amorphous ternary oxide containing indium and gallium in a mole ratio of 1 to 2, O atom (bonded to 4 In at 2.13 to 2.34 Å), defect-free, melt-quenched sample 6 by r²SCAN (remark: such values missed their lab check; a learned potential made the glass) → quadrupole coupling C_Q of ¹⁷O -3.05 MHz, field-gradient asymmetry η 0.82
amorphous In-Ga-Zn oxide (In:Ga:Zn = 5:1:6), O atom (bonded to 1 In and 3 Zn; 3.92 Å from the defect) at interstitial H (charge +1; as a hydroxyl; nearest metals Zn at 2.5 Å, Zn at 2.5 Å, Zn at 2.5 Å, Zn at 2.6 Å and Zn at 2.8 Å) by HSE06 on r²SCAN geometries (remark: such values missed their lab check; a learned potential made the glass; includes a lasting rearrangement of the glass) → quadrupole coupling C_Q of ¹⁷O 1.28 MHz
amorphous ternary oxide containing indium and zinc in a mole ratio of 1 to 5, O atom (bonded to 4 Zn; 2.71 Å from the defect) at interstitial H (charge +1; as a hydroxyl; nearest metals Zn at 2.2 Å, Zn at 2.4 Å, Zn at 2.6 Å, Zn at 2.7 Å and In at 2.8 Å) by HSE06 on r²SCAN geometries (remark: such values missed their lab check; a learned potential made the glass) → quadrupole coupling C_Q of ¹⁷O -2.86 MHz
amorphous ternary oxide containing gallium and zinc in a mole ratio of 1 to 2, O atom (bonded to 1 Ga and 3 Zn; 3.99 Å from the defect) at interstitial H (charge +1; as a hydroxyl; nearest metals Zn at 2.4 Å, Ga at 2.4 Å, Zn at 2.5 Å, Zn at 2.7 Å and Ga at 2.9 Å) by LAK on r²SCAN geometries (remark: such values missed their lab check; a learned potential made the glass) → quadrupole coupling C_Q of ¹⁷O 1.78 MHz
low-density amorphous InGaZnO$_{4}$ (5.53 g/cm³), O atom (bonded to 1 In, 1 Ga and 1 Zn; 2.83 Å from the defect) (the higher in coupling of 2 such) at an O vacancy holding two H (charge 0; as two H on metals; the missing O was bonded to 3 In and 1 Ga; nearest metals Ga at 1.9 Å, In at 2.3 Å, In at 2.4 Å, In at 2.8 Å and Zn at 3.3 Å) by LAK on r²SCAN geometries (remark: such values missed their lab check; a learned potential made the glass; includes a lasting rearrangement of the glass; the sign means little, as η is near 1) → quadrupole coupling C_Q of ¹⁷O 3.78 MHz
amorphous In-Ga-Zn-O (In:Ga:Zn = 1:3:2), O atom (bonded to 1 In and 3 Ga; 3.11 Å from the defect) at interstitial H (charge -1; as H on metal; nearest metals Ga at 1.6 Å, Zn at 1.8 Å, Ga at 3.1 Å, In at 3.2 Å and Ga at 3.3 Å) by r²SCAN (remark: such values missed their lab check; a learned potential made the glass; usually not the lowest form at this charge; the sign means little, as η is near 1) → quadrupole coupling C_Q of ¹⁷O 3.30 MHz, field-gradient asymmetry η 0.90
amorphous In-Ga-Zn-O (In:Ga:Zn = 1:3:6), O atom (bonded to 1 Ga and 3 Zn at 1.86 to 2.09 Å), defect-free, melt-quenched sample 8 by HSE06 on r²SCAN geometries (remark: such values missed their lab check; a learned potential made the glass) → quadrupole coupling C_Q of ¹⁷O -3.12 MHz
amorphous In-Ga-Zn oxide (In:Ga:Zn = 3:2:1), O atom (bonded to 2 In, 1 Ga and 1 Zn; to 3 In and 1 Ga without the defect; 2.61 Å from the defect) at an O vacancy with one H 6.8 Å away (charge +1; as H on metal; the missing O was bonded to 2 In, 1 Ga and 1 Zn; the metals nearest to the vacant site are Zn at 1.9 Å, In at 1.9 Å, Ga at 2.3 Å, In at 2.5 Å and In at 3.4 Å) by r²SCAN (remark: such values missed their lab check; a learned potential made the glass; includes a lasting rearrangement of the glass; the sign means little, as η is near 1) → quadrupole coupling C_Q of ¹⁷O -3.28 MHz, field-gradient asymmetry η 1